Computed values

When Zn(C2H5)F on the (111) surface of iridium is calculated with optB88-vdW//rev-vdW-DF2 (remark: the same calculation in rev-vdW-DF2 missed its lab check on binding energies; some starts fell apart, so it may be short-lived), the harmonic ΔG_ads at 200 °C, 10 Pa is -0.21 eV, the harmonic ΔG_ads at 300 °C, 10 Pa is 0.03 eV and the harmonic ΔG_ads at 400 °C, 10 Pa is 0.26 eV.